Simulation summary

According to r²SCAN, tetragonal Hf₅SnSb₂ in I4/mcm, no. 140 has an absorption of a small sphere in water (400 to 700 nm) of 15 μm²/μm³ and an absorption of a small sphere in water (700 to 1350 nm) of 5.8 μm²/μm³.

According to r²SCAN+rVV10, triclinic C₁₈H₁₈ClNOS in P1̄, no. 2 has a nearest neighbours (C–H) of 1.08 Å, a nearest neighbours (C–O) of 1.24 Å, a nearest neighbours (C–N) of 1.32 Å, a nearest neighbours (C–C) of 1.39 Å, a nearest neighbours (C–Cl) of 1.74 Å and a nearest neighbours (C–S) of 1.76 Å.

At the r²SCAN level, rhombohedral Sr₇CaPt₂O₁₂ in R32, no. 155 shows a shear modulus of 58.9 GPa, a Young's modulus of 150 GPa, a Poisson ratio of 0.27, a density of 6.39 g/cm³, a hydrostatic bulk modulus of 108 GPa and a universal anisotropy index of 0.21.

According to r²SCAN+U, cubic Cs₂AcPuO₆ in Fm3̄m, no. 225 has a nearest neighbours (Pu–O) of 2.02 Å, a nearest neighbours (Ac–O) of 2.51 Å and a nearest neighbours (Cs–O) of 3.21 Å.